Task: estimate the PBE result for Al12Hf3Sc (space group P4mm).
Answer: lattice constant a 4.011 Å, lattice constant c 17.18 Å, density 5.432 g/cm³ and mean distance to the nearest neighbour 2.837 Å